Relaxed structures from a DFT study of these cases:
- a 2-atom Zn cluster on Ta(110)
- a single Zn adatom on Ta(110)
- a 3-atom Zn cluster on Ta(110)
- a 4-atom Zn cluster on Ta(110)
- a 5-atom Zn cluster on Ta(110)
- a 6-atom Zn cluster on Ta(110)

They can include metastable forms and reference structures, such as a clean host or a free molecule. Learned potentials proposed many of the starting structures, and made any amorphous part.

A slab (Ta96Zn4), relaxed in RPBE with the first 48 atoms held:
100
Lattice="11.5673 -8.1793 0 7.7115 10.9058 0 0 0 25.8483" pbc="T T F"
Ta 7.712 -5.453 2.027
Ta 10.603 -5.452 2.027
Ta 3.856 -2.727 2.027
Ta 6.748 -2.727 2.027
Ta 9.64 -2.727 2.027
Ta 12.531 -2.727 2.027
Ta 0 0 2.027
Ta 2.892 0 2.027
Ta 5.784 0 2.027
Ta 8.676 0 2.027
Ta 11.567 0 2.027
Ta 14.459 0 2.027
Ta 1.928 2.727 2.027
Ta 4.82 2.727 2.027
Ta 7.712 2.727 2.027
Ta 10.603 2.727 2.027
Ta 13.495 2.727 2.027
Ta 16.387 2.727 2.027
Ta 3.856 5.452 2.027
Ta 6.748 5.452 2.027
Ta 9.64 5.452 2.027
Ta 12.531 5.452 2.027
Ta 5.784 8.179 2.027
Ta 8.676 8.179 2.027
Ta 9.64 -6.816 4.388
Ta 5.784 -4.09 4.388
Ta 8.676 -4.09 4.388
Ta 11.567 -4.09 4.388
Ta 1.928 -1.363 4.388
Ta 4.82 -1.363 4.388
Ta 7.712 -1.363 4.388
Ta 10.603 -1.363 4.388
Ta 13.495 -1.363 4.388
Ta 0.964 1.363 4.388
Ta 3.856 1.363 4.388
Ta 6.748 1.363 4.388
Ta 9.64 1.363 4.388
Ta 12.531 1.363 4.388
Ta 15.423 1.363 4.388
Ta 2.892 4.09 4.388
Ta 5.784 4.09 4.388
Ta 8.676 4.09 4.388
Ta 11.567 4.09 4.388
Ta 14.459 4.09 4.388
Ta 4.82 6.816 4.388
Ta 7.712 6.816 4.388
Ta 10.603 6.816 4.388
Ta 6.748 9.542 4.388
Ta 11.565 -8.178 6.719
Ta 7.708 -5.451 6.729
Ta 10.603 -5.452 6.73
Ta 13.49 -5.45 6.738
Ta 3.858 -2.728 6.726
Ta 6.746 -2.727 6.726
Ta 9.639 -2.724 6.737
Ta 12.531 -2.721 6.737
Ta 2.883 -0.007 6.715
Ta 5.786 -0.01 6.723
Ta 11.565 0.002 6.745
Ta 14.454 -0.001 6.737
Ta 17.347 0.004 6.738
Ta 4.81 2.727 6.747
Ta 13.493 2.726 6.737
Ta 16.386 2.727 6.73
Ta 6.744 5.462 6.747
Ta 9.65 5.455 6.723
Ta 12.531 5.455 6.726
Ta 8.679 8.191 6.715
Ta 15.413 -2.719 6.766
Ta 8.676 -0.003 6.752
Ta 7.718 2.722 6.77
Ta 10.607 2.727 6.752
Ta 9.642 -6.818 8.985
Ta 5.758 -4.071 8.98
Ta 8.665 -4.098 8.987
Ta 11.554 -4.093 8.98
Ta 14.415 -4.1 9.04
Ta 1.928 -1.363 8.981
Ta 4.834 -1.352 8.991
Ta 7.712 -1.411 9.011
Ta 10.611 -1.378 8.996
Ta 13.486 -1.357 8.991
Ta 16.381 -1.317 9.04
Ta 0.952 1.339 8.995
Ta 6.746 1.274 9.023
Ta 3.8 1.371 8.992
Ta 9.652 1.354 9.041
Ta 12.548 1.36 8.996
Ta 15.421 1.377 8.98
Ta 8.76 4.12 9.023
Ta 11.613 4.104 9.011
Ta 14.464 4.102 8.987
Ta 5.66 4.178 8.992
Ta 10.598 6.799 8.992
Ta 7.685 6.866 8.992
Ta 6.766 9.562 8.995
Zn 5.193 2.365 11.174
Zn 8.101 2.45 11.158
Zn 7.217 5.224 11.175
Zn 6.623 3.499 13.066

A slab (Ta96Zn4), relaxed in PBEsol with the first 48 atoms held:
100
Lattice="11.3674 -8.038 0 7.5783 10.7173 0 0 0 25.4016" pbc="T T F"
Ta 7.579 -5.358 1.992
Ta 10.42 -5.358 1.992
Ta 3.789 -2.68 1.992
Ta 6.631 -2.68 1.992
Ta 9.473 -2.68 1.992
Ta 12.314 -2.68 1.992
Ta 0 0 1.992
Ta 2.842 0 1.992
Ta 5.684 0 1.992
Ta 8.526 0 1.992
Ta 11.367 0 1.992
Ta 14.209 0 1.992
Ta 1.895 2.68 1.992
Ta 4.737 2.68 1.992
Ta 7.579 2.68 1.992
Ta 10.42 2.68 1.992
Ta 13.262 2.68 1.992
Ta 16.104 2.68 1.992
Ta 3.789 5.358 1.992
Ta 6.631 5.358 1.992
Ta 9.473 5.358 1.992
Ta 12.314 5.358 1.992
Ta 5.684 8.038 1.992
Ta 8.526 8.038 1.992
Ta 9.473 -6.698 4.312
Ta 5.684 -4.019 4.312
Ta 8.526 -4.019 4.312
Ta 11.367 -4.019 4.312
Ta 1.895 -1.34 4.312
Ta 4.737 -1.34 4.312
Ta 7.579 -1.34 4.312
Ta 10.42 -1.34 4.312
Ta 13.262 -1.34 4.312
Ta 0.947 1.34 4.312
Ta 3.789 1.34 4.312
Ta 6.631 1.34 4.312
Ta 9.473 1.34 4.312
Ta 12.314 1.34 4.312
Ta 15.156 1.34 4.312
Ta 2.842 4.019 4.312
Ta 5.684 4.019 4.312
Ta 8.526 4.019 4.312
Ta 11.367 4.019 4.312
Ta 14.209 4.019 4.312
Ta 4.737 6.698 4.312
Ta 7.579 6.698 4.312
Ta 10.42 6.698 4.312
Ta 6.631 9.378 4.312
Ta 11.362 -8.034 6.601
Ta 7.574 -5.356 6.614
Ta 10.421 -5.355 6.615
Ta 13.261 -5.355 6.619
Ta 3.793 -2.682 6.602
Ta 6.63 -2.68 6.609
Ta 9.475 -2.676 6.62
Ta 12.319 -2.675 6.621
Ta 15.152 -2.676 6.646
Ta 2.832 -0.009 6.591
Ta 5.686 -0.012 6.598
Ta 8.532 -0.002 6.637
Ta 11.367 0 6.629
Ta 14.207 -0.005 6.621
Ta 17.048 0 6.619
Ta 4.735 2.682 6.633
Ta 7.587 2.673 6.645
Ta 10.424 2.674 6.637
Ta 13.259 2.676 6.62
Ta 16.1 2.678 6.615
Ta 6.628 5.359 6.633
Ta 9.485 5.361 6.598
Ta 12.315 5.36 6.609
Ta 8.531 8.051 6.591
Ta 9.475 -6.7 8.835
Ta 12.299 -6.715 8.843
Ta 5.656 -4 8.831
Ta 8.514 -4.023 8.838
Ta 11.363 -4.019 8.834
Ta 10.435 -1.355 8.85
Ta 1.888 -1.335 8.829
Ta 4.75 -1.331 8.836
Ta 13.263 -1.34 8.843
Ta 3.727 1.334 8.832
Ta 15.155 1.343 8.834
Ta 18.009 1.36 8.843
Ta 14.21 4.031 8.838
Ta 10.416 6.683 8.836
Ta 7.562 6.759 8.832
Ta 14.183 -4.033 8.889
Ta 7.596 -1.385 8.861
Ta 16.108 -1.31 8.889
Ta 6.625 1.245 8.858
Ta 9.492 1.326 8.908
Ta 12.334 1.331 8.85
Ta 11.416 4.018 8.861
Ta 5.586 4.088 8.871
Ta 8.613 4.056 8.858
Zn 7.849 2.488 10.914
Zn 5.106 2.213 10.951
Zn 7.194 5.166 10.951
Zn 6.327 3.564 12.633

A slab (Ta96Zn5), relaxed in r2SCAN+rVV10 with the first 48 atoms held:
101
Lattice="11.4114 -8.0691 0 7.6076 10.7588 0 0 0 25.5" pbc="T T F"
Ta 7.608 -5.379 2
Ta 10.46 -5.379 2
Ta 3.804 -2.69 2
Ta 6.657 -2.69 2
Ta 9.51 -2.69 2
Ta 12.362 -2.69 2
Ta 0 0 2
Ta 2.853 0 2
Ta 5.706 0 2
Ta 8.559 0 2
Ta 11.411 0 2
Ta 14.264 0 2
Ta 1.902 2.69 2
Ta 4.755 2.69 2
Ta 7.608 2.69 2
Ta 10.46 2.69 2
Ta 13.313 2.69 2
Ta 16.166 2.69 2
Ta 3.804 5.379 2
Ta 6.657 5.379 2
Ta 9.51 5.379 2
Ta 12.362 5.379 2
Ta 5.706 8.069 2
Ta 8.559 8.069 2
Ta 9.51 -6.724 4.329
Ta 5.706 -4.035 4.329
Ta 8.559 -4.035 4.329
Ta 11.411 -4.035 4.329
Ta 1.902 -1.345 4.329
Ta 4.755 -1.345 4.329
Ta 7.608 -1.345 4.329
Ta 10.46 -1.345 4.329
Ta 13.313 -1.345 4.329
Ta 0.951 1.345 4.329
Ta 3.804 1.345 4.329
Ta 6.657 1.345 4.329
Ta 9.51 1.345 4.329
Ta 12.362 1.345 4.329
Ta 15.215 1.345 4.329
Ta 2.853 4.035 4.329
Ta 5.706 4.035 4.329
Ta 8.559 4.035 4.329
Ta 11.411 4.035 4.329
Ta 14.264 4.035 4.329
Ta 4.755 6.724 4.329
Ta 7.608 6.724 4.329
Ta 10.46 6.724 4.329
Ta 6.657 9.414 4.329
Ta 9.499 -2.689 6.649
Ta 12.368 -2.665 6.604
Ta 5.709 -0.009 6.649
Ta 8.555 -0.005 6.636
Ta 11.402 0.006 6.622
Ta 14.243 -0.013 6.604
Ta 1.92 2.715 6.623
Ta 4.776 2.703 6.604
Ta 7.617 2.684 6.622
Ta 10.464 2.695 6.636
Ta 13.31 2.699 6.649
Ta 3.804 5.38 6.626
Ta 6.651 5.355 6.604
Ta 9.52 5.379 6.649
Ta 5.688 8.044 6.623
Ta 7.609 -5.38 6.686
Ta 10.466 -5.37 6.667
Ta 3.803 -2.689 6.686
Ta 6.65 -2.699 6.655
Ta 0 0 6.711
Ta 2.86 0.008 6.667
Ta 16.159 2.682 6.667
Ta 12.369 5.389 6.655
Ta 8.553 8.06 6.667
Ta 9.469 -6.696 8.94
Ta 5.706 -4.035 8.896
Ta 8.581 -4.034 8.945
Ta 11.408 -3.898 8.866
Ta 1.942 -1.373 8.94
Ta 7.6 -1.356 8.884
Ta 4.748 -1.323 8.945
Ta 10.451 -1.296 8.888
Ta 13.31 -1.342 8.87
Ta 9.51 1.345 8.883
Ta 12.313 1.338 8.888
Ta 15.086 1.302 8.866
Ta 3.934 1.388 8.865
Ta 6.706 1.352 8.888
Ta 5.709 4.032 8.87
Ta 8.568 3.986 8.888
Ta 11.419 4.045 8.884
Ta 14.271 4.013 8.945
Ta 2.865 4.052 8.92
Ta 7.611 6.588 8.866
Ta 4.743 6.707 8.92
Ta 10.438 6.723 8.945
Ta 1.088 1.538 8.964
Ta 6.52 9.221 8.964
Zn 0 0 10.847
Zn 10.776 -5.507 10.91
Zn 2.627 0.256 10.91
Zn 16.392 2.434 10.91
Zn 8.243 8.197 10.91

A slab (Ta96Zn5), relaxed in r2SCAN+rVV10 with the first 48 atoms held:
101
Lattice="11.4114 -8.0691 0 7.6076 10.7588 0 0 0 25.5" pbc="T T F"
Ta 7.608 -5.379 2
Ta 10.46 -5.379 2
Ta 3.804 -2.69 2
Ta 6.657 -2.69 2
Ta 9.51 -2.69 2
Ta 12.362 -2.69 2
Ta 0 0 2
Ta 2.853 0 2
Ta 5.706 0 2
Ta 8.559 0 2
Ta 11.411 0 2
Ta 14.264 0 2
Ta 1.902 2.69 2
Ta 4.755 2.69 2
Ta 7.608 2.69 2
Ta 10.46 2.69 2
Ta 13.313 2.69 2
Ta 16.166 2.69 2
Ta 3.804 5.379 2
Ta 6.657 5.379 2
Ta 9.51 5.379 2
Ta 12.362 5.379 2
Ta 5.706 8.069 2
Ta 8.559 8.069 2
Ta 9.51 -6.724 4.329
Ta 5.706 -4.035 4.329
Ta 8.559 -4.035 4.329
Ta 11.411 -4.035 4.329
Ta 1.902 -1.345 4.329
Ta 4.755 -1.345 4.329
Ta 7.608 -1.345 4.329
Ta 10.46 -1.345 4.329
Ta 13.313 -1.345 4.329
Ta 0.951 1.345 4.329
Ta 3.804 1.345 4.329
Ta 6.657 1.345 4.329
Ta 9.51 1.345 4.329
Ta 12.362 1.345 4.329
Ta 15.215 1.345 4.329
Ta 2.853 4.035 4.329
Ta 5.706 4.035 4.329
Ta 8.559 4.035 4.329
Ta 11.411 4.035 4.329
Ta 14.264 4.035 4.329
Ta 4.755 6.724 4.329
Ta 7.608 6.724 4.329
Ta 10.46 6.724 4.329
Ta 6.657 9.414 4.329
Ta 7.618 -5.36 6.618
Ta 10.487 -5.378 6.604
Ta 6.648 -2.686 6.622
Ta 9.491 -2.714 6.601
Ta 12.363 -2.708 6.632
Ta 0.017 -0.008 6.639
Ta 2.857 -0.002 6.631
Ta 5.701 0.002 6.632
Ta 8.537 -0.008 6.621
Ta 1.915 2.691 6.629
Ta 4.76 2.7 6.645
Ta 16.188 2.696 6.638
Ta 12.365 5.397 6.635
Ta 8.557 8.059 6.65
Ta 11.407 8.07 6.635
Ta 11.391 -0.015 6.652
Ta 14.254 -0.015 6.673
Ta 7.606 2.703 6.668
Ta 10.453 2.691 6.688
Ta 13.316 2.703 6.673
Ta 3.81 5.386 6.655
Ta 6.657 5.384 6.656
Ta 9.503 5.374 6.671
Ta 5.709 8.063 6.682
Ta 10.384 -1.456 8.844
Ta 9.604 -6.699 8.866
Ta 11.433 -4.071 8.888
Ta 5.689 -3.987 8.895
Ta 8.562 -4.039 8.898
Ta 7.586 -1.355 8.885
Ta 13.273 -1.447 8.925
Ta 1.926 -1.347 8.876
Ta 4.764 -1.341 8.872
Ta 9.387 1.245 8.921
Ta 3.799 1.339 8.874
Ta 12.267 1.327 8.923
Ta 15.328 1.349 8.878
Ta 0.984 1.354 8.889
Ta 6.596 1.353 8.897
Ta 2.87 4.005 8.894
Ta 5.717 4.059 8.888
Ta 11.458 4.146 8.926
Ta 14.334 4.177 8.9
Ta 7.601 6.71 8.891
Ta 10.431 6.764 8.901
Ta 6.702 9.438 8.926
Ta 16.109 -1.326 8.965
Ta 8.608 4 8.957
Zn 11.405 -0.081 10.912
Zn 14.086 0.198 10.889
Zn 10.602 2.564 10.869
Zn 13.242 2.786 10.909
Zn 15.855 2.925 10.922

A slab (Ta96Zn5), relaxed in r2SCAN+rVV10 with the first 48 atoms held:
101
Lattice="11.4114 -8.0691 0 7.6076 10.7588 0 0 0 25.5" pbc="T T F"
Ta 7.608 -5.379 2
Ta 10.46 -5.379 2
Ta 3.804 -2.69 2
Ta 6.657 -2.69 2
Ta 9.51 -2.69 2
Ta 12.362 -2.69 2
Ta 0 0 2
Ta 2.853 0 2
Ta 5.706 0 2
Ta 8.559 0 2
Ta 11.411 0 2
Ta 14.264 0 2
Ta 1.902 2.69 2
Ta 4.755 2.69 2
Ta 7.608 2.69 2
Ta 10.46 2.69 2
Ta 13.313 2.69 2
Ta 16.166 2.69 2
Ta 3.804 5.379 2
Ta 6.657 5.379 2
Ta 9.51 5.379 2
Ta 12.362 5.379 2
Ta 5.706 8.069 2
Ta 8.559 8.069 2
Ta 9.51 -6.724 4.329
Ta 5.706 -4.035 4.329
Ta 8.559 -4.035 4.329
Ta 11.411 -4.035 4.329
Ta 1.902 -1.345 4.329
Ta 4.755 -1.345 4.329
Ta 7.608 -1.345 4.329
Ta 10.46 -1.345 4.329
Ta 13.313 -1.345 4.329
Ta 0.951 1.345 4.329
Ta 3.804 1.345 4.329
Ta 6.657 1.345 4.329
Ta 9.51 1.345 4.329
Ta 12.362 1.345 4.329
Ta 15.215 1.345 4.329
Ta 2.853 4.035 4.329
Ta 5.706 4.035 4.329
Ta 8.559 4.035 4.329
Ta 11.411 4.035 4.329
Ta 14.264 4.035 4.329
Ta 4.755 6.724 4.329
Ta 7.608 6.724 4.329
Ta 10.46 6.724 4.329
Ta 6.657 9.414 4.329
Ta 10.46 -5.379 6.645
Ta 13.307 -5.385 6.635
Ta 3.802 -2.684 6.639
Ta 6.658 -2.696 6.638
Ta 9.501 -2.694 6.645
Ta 12.34 -2.696 6.642
Ta 0.002 0.002 6.64
Ta 2.849 0.004 6.639
Ta 5.702 -0.007 6.644
Ta 8.552 -0.003 6.639
Ta 14.263 0.012 6.643
Ta 4.749 2.672 6.639
Ta 7.61 2.687 6.648
Ta 10.458 2.693 6.648
Ta 13.317 2.707 6.641
Ta 16.173 2.695 6.638
Ta 9.516 5.383 6.639
Ta 12.366 5.385 6.643
Ta 15.22 5.374 6.64
Ta 8.566 8.074 6.646
Ta 11.388 -0.001 6.657
Ta 3.806 5.372 6.651
Ta 6.68 5.384 6.654
Ta 5.724 8.069 6.652
Ta 13.186 -1.261 8.846
Ta 12.362 -6.701 8.88
Ta 8.581 -4.073 8.886
Ta 5.735 -4.038 8.879
Ta 11.416 -3.994 8.934
Ta 7.592 -1.359 8.87
Ta 1.887 -1.307 8.888
Ta 4.725 -1.341 8.881
Ta 10.395 -1.346 8.918
Ta 3.804 1.33 8.914
Ta 6.669 1.31 8.885
Ta 9.468 1.353 8.888
Ta 12.305 1.421 8.886
Ta 15.198 1.354 8.897
Ta 2.869 4.023 8.898
Ta 5.763 3.959 8.872
Ta 8.599 4.031 8.887
Ta 17.116 4.012 8.886
Ta 11.4 4.07 8.888
Ta 14.263 4.05 8.911
Ta 4.869 6.631 8.88
Ta 7.662 6.732 8.919
Ta 10.474 6.736 8.871
Ta 6.662 9.384 8.924
Zn 13.75 0.361 10.997
Zn 4.346 4.883 11.027
Zn 13.098 -2.763 11.067
Zn 16.462 0.172 11.056
Zn 14.838 -1.354 12.325

A slab (Ta96Zn5), relaxed in RPBE with the first 48 atoms held:
101
Lattice="11.5673 -8.1793 0 7.7115 10.9058 0 0 0 25.8483" pbc="T T F"
Ta 7.712 -5.453 2.027
Ta 10.603 -5.452 2.027
Ta 3.856 -2.727 2.027
Ta 6.748 -2.727 2.027
Ta 9.64 -2.727 2.027
Ta 12.531 -2.727 2.027
Ta 0 0 2.027
Ta 2.892 0 2.027
Ta 5.784 0 2.027
Ta 8.676 0 2.027
Ta 11.567 0 2.027
Ta 14.459 0 2.027
Ta 1.928 2.727 2.027
Ta 4.82 2.727 2.027
Ta 7.712 2.727 2.027
Ta 10.603 2.727 2.027
Ta 13.495 2.727 2.027
Ta 16.387 2.727 2.027
Ta 3.856 5.452 2.027
Ta 6.748 5.452 2.027
Ta 9.64 5.452 2.027
Ta 12.531 5.452 2.027
Ta 5.784 8.179 2.027
Ta 8.676 8.179 2.027
Ta 9.64 -6.816 4.388
Ta 5.784 -4.09 4.388
Ta 8.676 -4.09 4.388
Ta 11.567 -4.09 4.388
Ta 1.928 -1.363 4.388
Ta 4.82 -1.363 4.388
Ta 7.712 -1.363 4.388
Ta 10.603 -1.363 4.388
Ta 13.495 -1.363 4.388
Ta 0.964 1.363 4.388
Ta 3.856 1.363 4.388
Ta 6.748 1.363 4.388
Ta 9.64 1.363 4.388
Ta 12.531 1.363 4.388
Ta 15.423 1.363 4.388
Ta 2.892 4.09 4.388
Ta 5.784 4.09 4.388
Ta 8.676 4.09 4.388
Ta 11.567 4.09 4.388
Ta 14.459 4.09 4.388
Ta 4.82 6.816 4.388
Ta 7.712 6.816 4.388
Ta 10.603 6.816 4.388
Ta 6.748 9.542 4.388
Ta 6.741 -2.735 6.745
Ta 9.63 -2.728 6.742
Ta 12.536 -2.703 6.694
Ta 5.785 -0.01 6.742
Ta 8.672 -0.005 6.729
Ta 11.559 0.006 6.715
Ta 14.439 -0.013 6.694
Ta 1.942 2.746 6.717
Ta 4.84 2.739 6.693
Ta 7.72 2.721 6.715
Ta 10.607 2.732 6.729
Ta 13.494 2.736 6.742
Ta 6.742 5.429 6.694
Ta 3.856 5.453 6.717
Ta 9.649 5.455 6.742
Ta 12.538 5.462 6.745
Ta 5.77 8.16 6.717
Ta 7.716 -5.456 6.775
Ta 10.61 -5.449 6.757
Ta 3.851 -2.723 6.775
Ta 0 0 6.808
Ta 2.894 0.007 6.756
Ta 16.385 2.719 6.756
Ta 8.669 8.175 6.756
Ta 5.784 -4.089 9.001
Ta 8.698 -4.097 9.049
Ta 11.57 -3.966 8.972
Ta 7.704 -1.374 8.993
Ta 13.489 -1.359 8.974
Ta 4.806 -1.344 9.049
Ta 10.595 -1.318 8.999
Ta 15.308 1.319 8.972
Ta 3.971 1.407 8.972
Ta 6.792 1.37 8.999
Ta 9.639 1.364 8.992
Ta 12.486 1.357 8.999
Ta 8.684 4.046 9
Ta 2.904 4.107 9.022
Ta 5.79 4.085 8.975
Ta 11.575 4.1 8.992
Ta 14.473 4.072 9.048
Ta 7.708 6.693 8.972
Ta 4.807 6.799 9.022
Ta 10.582 6.823 9.048
Ta 9.616 -6.801 9.059
Ta 1.95 -1.379 9.06
Ta 1.097 1.551 9.1
Ta 6.614 9.354 9.1
Zn 10.89 -5.514 11.104
Zn 0.002 -0.001 11.056
Zn 2.743 0.249 11.105
Zn 16.54 2.473 11.107
Zn 8.391 8.235 11.106

A slab (Ta96Zn5), relaxed in PBEsol with the first 48 atoms held:
101
Lattice="11.3674 -8.038 0 7.5783 10.7173 0 0 0 25.4016" pbc="T T F"
Ta 7.579 -5.358 1.992
Ta 10.42 -5.358 1.992
Ta 3.789 -2.68 1.992
Ta 6.631 -2.68 1.992
Ta 9.473 -2.68 1.992
Ta 12.314 -2.68 1.992
Ta 0 0 1.992
Ta 2.842 0 1.992
Ta 5.684 0 1.992
Ta 8.526 0 1.992
Ta 11.367 0 1.992
Ta 14.209 0 1.992
Ta 1.895 2.68 1.992
Ta 4.737 2.68 1.992
Ta 7.579 2.68 1.992
Ta 10.42 2.68 1.992
Ta 13.262 2.68 1.992
Ta 16.104 2.68 1.992
Ta 3.789 5.358 1.992
Ta 6.631 5.358 1.992
Ta 9.473 5.358 1.992
Ta 12.314 5.358 1.992
Ta 5.684 8.038 1.992
Ta 8.526 8.038 1.992
Ta 9.473 -6.698 4.312
Ta 5.684 -4.019 4.312
Ta 8.526 -4.019 4.312
Ta 11.367 -4.019 4.312
Ta 1.895 -1.34 4.312
Ta 4.737 -1.34 4.312
Ta 7.579 -1.34 4.312
Ta 10.42 -1.34 4.312
Ta 13.262 -1.34 4.312
Ta 0.947 1.34 4.312
Ta 3.789 1.34 4.312
Ta 6.631 1.34 4.312
Ta 9.473 1.34 4.312
Ta 12.314 1.34 4.312
Ta 15.156 1.34 4.312
Ta 2.842 4.019 4.312
Ta 5.684 4.019 4.312
Ta 8.526 4.019 4.312
Ta 11.367 4.019 4.312
Ta 14.209 4.019 4.312
Ta 4.737 6.698 4.312
Ta 7.579 6.698 4.312
Ta 10.42 6.698 4.312
Ta 6.631 9.378 4.312
Ta 10.426 -5.351 6.638
Ta 6.625 -2.688 6.628
Ta 9.461 -2.682 6.621
Ta 12.319 -2.658 6.578
Ta 2.847 0.008 6.637
Ta 5.685 -0.012 6.621
Ta 8.521 -0.006 6.61
Ta 11.359 0.006 6.596
Ta 14.191 -0.011 6.578
Ta 1.909 2.699 6.595
Ta 4.755 2.69 6.578
Ta 7.587 2.674 6.596
Ta 10.424 2.685 6.61
Ta 13.261 2.691 6.621
Ta 16.099 2.672 6.637
Ta 6.627 5.338 6.578
Ta 3.789 5.359 6.596
Ta 9.484 5.362 6.621
Ta 12.321 5.368 6.628
Ta 5.67 8.018 6.595
Ta 8.52 8.031 6.637
Ta 7.58 -5.36 6.656
Ta 3.787 -2.678 6.656
Ta 0 0 6.686
Ta 11.367 -3.894 8.831
Ta 7.571 -1.349 8.845
Ta 10.412 -1.298 8.846
Ta 13.256 -1.336 8.827
Ta 6.673 1.346 8.846
Ta 9.473 1.34 8.842
Ta 12.273 1.334 8.846
Ta 15.038 1.298 8.831
Ta 3.908 1.381 8.831
Ta 5.689 4.015 8.827
Ta 8.534 3.978 8.846
Ta 11.374 4.029 8.845
Ta 7.578 6.573 8.831
Ta 9.434 -6.671 8.889
Ta 5.684 -4.019 8.855
Ta 8.547 -4.02 8.901
Ta 1.933 -1.367 8.89
Ta 4.729 -1.32 8.901
Ta 1.077 1.523 8.931
Ta 2.857 4.04 8.867
Ta 14.217 3.999 8.901
Ta 4.722 6.678 8.867
Ta 10.399 6.699 8.901
Ta 6.502 9.194 8.931
Zn 0 0 10.841
Zn 10.726 -5.49 10.879
Zn 2.616 0.245 10.879
Zn 16.33 2.434 10.879
Zn 8.22 8.17 10.879

A slab (Ta96Zn5), relaxed in RPBE with the first 48 atoms held:
101
Lattice="11.5673 -8.1793 0 7.7115 10.9058 0 0 0 25.8483" pbc="T T F"
Ta 7.712 -5.453 2.027
Ta 10.603 -5.452 2.027
Ta 3.856 -2.727 2.027
Ta 6.748 -2.727 2.027
Ta 9.64 -2.727 2.027
Ta 12.531 -2.727 2.027
Ta 0 0 2.027
Ta 2.892 0 2.027
Ta 5.784 0 2.027
Ta 8.676 0 2.027
Ta 11.567 0 2.027
Ta 14.459 0 2.027
Ta 1.928 2.727 2.027
Ta 4.82 2.727 2.027
Ta 7.712 2.727 2.027
Ta 10.603 2.727 2.027
Ta 13.495 2.727 2.027
Ta 16.387 2.727 2.027
Ta 3.856 5.452 2.027
Ta 6.748 5.452 2.027
Ta 9.64 5.452 2.027
Ta 12.531 5.452 2.027
Ta 5.784 8.179 2.027
Ta 8.676 8.179 2.027
Ta 9.64 -6.816 4.388
Ta 5.784 -4.09 4.388
Ta 8.676 -4.09 4.388
Ta 11.567 -4.09 4.388
Ta 1.928 -1.363 4.388
Ta 4.82 -1.363 4.388
Ta 7.712 -1.363 4.388
Ta 10.603 -1.363 4.388
Ta 13.495 -1.363 4.388
Ta 0.964 1.363 4.388
Ta 3.856 1.363 4.388
Ta 6.748 1.363 4.388
Ta 9.64 1.363 4.388
Ta 12.531 1.363 4.388
Ta 15.423 1.363 4.388
Ta 2.892 4.09 4.388
Ta 5.784 4.09 4.388
Ta 8.676 4.09 4.388
Ta 11.567 4.09 4.388
Ta 14.459 4.09 4.388
Ta 4.82 6.816 4.388
Ta 7.712 6.816 4.388
Ta 10.603 6.816 4.388
Ta 6.748 9.542 4.388
Ta 10.602 -5.453 6.733
Ta 13.492 -5.453 6.733
Ta 3.855 -2.72 6.729
Ta 6.749 -2.733 6.729
Ta 9.632 -2.731 6.737
Ta 12.512 -2.728 6.737
Ta 0.002 0.001 6.732
Ta 2.887 0.007 6.731
Ta 5.779 -0.005 6.734
Ta 8.669 -0.002 6.733
Ta 11.548 -0.001 6.747
Ta 14.459 0.01 6.74
Ta 4.815 2.713 6.733
Ta 7.712 2.725 6.739
Ta 10.603 2.728 6.739
Ta 13.5 2.739 6.734
Ta 16.391 2.726 6.733
Ta 3.857 5.444 6.741
Ta 15.428 5.446 6.731
Ta 6.768 5.454 6.747
Ta 9.646 5.455 6.733
Ta 12.536 5.458 6.735
Ta 5.802 8.18 6.738
Ta 8.683 8.184 6.736
Ta 12.531 -6.796 8.988
Ta 5.81 -4.093 8.989
Ta 8.693 -4.124 8.995
Ta 11.57 -4.053 9.033
Ta 4.794 -1.358 8.989
Ta 7.694 -1.38 8.979
Ta 10.546 -1.366 9.024
Ta 1.911 -1.328 8.995
Ta 13.385 -1.288 8.981
Ta 6.753 1.33 8.995
Ta 3.852 1.356 9.016
Ta 9.604 1.37 8.996
Ta 12.482 1.426 8.998
Ta 15.405 1.358 9.026
Ta 5.833 4.027 8.996
Ta 2.912 4.094 9.026
Ta 8.71 4.081 8.996
Ta 11.561 4.123 8.994
Ta 14.463 4.097 9.015
Ta 17.351 4.069 8.989
Ta 4.93 6.738 8.988
Ta 7.769 6.819 9.023
Ta 10.622 6.834 8.98
Ta 6.747 9.507 9.032
Zn 13.899 0.406 11.214
Zn 4.426 5.024 11.219
Zn 13.204 -2.853 11.26
Zn 16.693 0.142 11.259
Zn 14.959 -1.365 12.682
